Calculated properties

| Crystal | Space group | System | Method | Remark | Result |
|---|---|---|---|---|---|
| trigonal SnPt3S4Se4 | P3m1, trigonal | - | SCAN+rVV10 | - | atomic volume 21 A^3/atom |
| orthorhombic MgIn2O4 | Cmce, orthorhombic | - | DFT-HSE06 | - | atomic volume 12 A^3/atom |
| tetragonal Hf2Co2Zn | P4/mbm, tetragonal | - | PET-OMat-S (machine-learned potential) | - | C44 64.55 GPa; VRH Poisson's ratio 0.371; v_L (polycrystal) 3.885 km/s; aggregate shear-wave velocity V_S 1.760 km/s; elastic Debye temperature θ_D 236.0 K |
| hexagonal HfFeSb | P6_3mc, hexagonal | - | DFT-r2SCAN | doubtful | atomic volume 18 A^3/atom |
| monoclinic ZrMoSn2S8 | C2/m, monoclinic | +2.4% [100] uniaxial strain, lateral dimensions fixed | AM05 | - | N(E) within ~0.4 eV of E_F 0.476 states/eV per atom |
| orthorhombic BaGe3S4 | Cmmm, orthorhombic | - | PET-OMat-S (machine-learned potential) | - | E_form -0.6 eV atom⁻¹ |
| trigonal ordered Hf0.5Zr0.5S2 | P-3m1, trigonal | - | GW (G₀W₀@PBEsol) | - | theoretical E_g (direct) 2.490 eV |
| rhombohedral ordered In0.75Al0.25P | R-3m, rhombohedral | - | DFT-r2SCAN | - | atomic volume 20 A^3/atom |
| monoclinic In2C3N6 | C2/m, monoclinic | - | DFT-PBEsol | - | arithmetic mean of the Voigt and Reuss shear moduli 32.23 GPa; Hill-averaged Young's modulus 87.08 GPa; VRH Poisson's ratio 0.351; v_L (polycrystal) 5.520 km/s; aggregate shear-wave velocity V_S 2.645 km/s |
| orthorhombic Ta2Co3NiSi4 | C222, orthorhombic | - | DFT-r2SCAN | - | E_form -0.4 eV atom⁻¹ |
| tetragonal La2IrO5 | I4/m, tetragonal | (100)-plane biaxial strain: +1.6%, cell clamped out of plane | DFT-r2SCAN | - | N(E) within ~0.4 eV of E_F 0.625 states/eV per atom; total energy per atom referenced to zero strain 6.783 meV per atom; average of the two in-plane principal stresses (tension taken as positive) 4.652 GPa |
| ZrNi4Zn2Ge | P4/mmm | - | DFT-PBEsol | without LO-TO splitting | highest optical phonon frequency at Γ 253 cm⁻¹ |
| tetragonal Cu2MnHfS4 | I-42m, tetragonal | (010)-plane biaxial strain: -1% | LC-ωPBE | - | theoretical band gap 7.5 eV |
| triclinic C11H24Cl6In2Te2 | P-1, triclinic | - | rVV10 | - | hole eff. mass (directional harmonic avg.) 3.149 m_e |
| hexagonal HfCuCd | P-62m, hexagonal | - | DFT-r2SCAN | - | atomic volume 18 A^3/atom |
| tetragonal SrPbSn2O6 | I-42m, tetragonal | (100)-plane biaxial strain: +3% | DFT-HSE06 | - | unit-cell parameter c 8.483 angstrom; volumetric mass density 7.561 g/cc; average nearest-neighbor distance ⟨d_NN⟩ 2.184 angstrom; minimum distance from Sn to its nearest neighbors 2.049 angstrom; maximum first-shell bond length around tin 2.122 angstrom; ε_⊥ (normal to the (100) plane) -2.399 % |